DFT results

DFT (PBEsol) gives Ba2IrBiO6 in P-1, #2 a volume of 15 Å³/atom.

r2SCAN+SOC predicts that Y3BiTe2 in C2/m, #12 has a volume of 30 Å³/atom.

r2SCAN+D3(BJ) predicts that BiSbTe3 in Pmn21, #31 has a volume of 34 Å³/atom.

SevenNet-l3i5 (machine-learned potential) predicts that LaScAl2O6 in Imm2, #44 has a volume of 11 Å³/atom.